Calculated properties

ZrS3 (zirconium trisulfide) (Cmcm), (1 7 0) slab, S-terminated, with S, Zr, S, S, S, S, Zr, S and Zr beneath by r2SCAN+rVV10 -> isotropic part of the surface stress tensor (positive for tension) 0.2 N/m
CuPS3 (P42/mnm), (1 0 1) slab, S-terminated, with Cu beneath by DFT-r2SCAN -> isotropic part of the surface stress tensor (positive for tension) -0.1 N/m
CuO8V3 (P-1), (0 1 0) slab, VO-terminated, with O beneath by DFT-r2SCAN -> isotropic part of the surface stress tensor (positive for tension) 1.7 N/m
In7K2Sr (Cmcm), (0 0 1) slab, K-terminated, with In beneath by DFT-r2SCAN -> isotropic part of the surface stress tensor (positive for tension) 0.2 N/m
Al5Co6Fe (Cmmm), (0 2 1) slab, terminated by half a layer of Al, with Co, Al, Co, Al, Co and Fe beneath by DFT-r2SCAN -> isotropic part of the surface stress tensor (positive for tension) 1.8 N/m
Al2MgRh3 (P4/mmm), (1 0 0) slab, terminated by half a layer of MgAl2, with 3 Rh beneath by DFT-r2SCAN -> isotropic part of the surface stress tensor (positive for tension) 1.2 N/m
B20 NiSi (P213), (100) surface, ending in NiSi over NiSi by DFT-r2SCAN -> isotropic part of the surface stress tensor (positive for tension) 4.8 N/m
LaMn2Si2B (P4/mmm), (101) surface, ending in half a plane of MnB over Si by DFT-r2SCAN -> isotropic part of the surface stress tensor (positive for tension) 1.1 N/m